With r²SCAN, with a whole hole, we obtain for Li₅MgSbTe₂ [Imm2] (element: Mg, hole: whole) a position of the first maximum in the first derivative of the full-core-hole Mg K-edge XAS spectrum of 1306.3 eV, a position of the lowest-energy peak in the magnesium K-edge X-ray absorption spectrum calculated with a full 1s core hole of 1307.1 eV, a full-core-hole (FCH) Mg 1s photoabsorption cross section at the lowest-energy peak of 0.389 Mb and an energy of the strongest Mg K-edge peak (full core hole) of 1307.1 eV.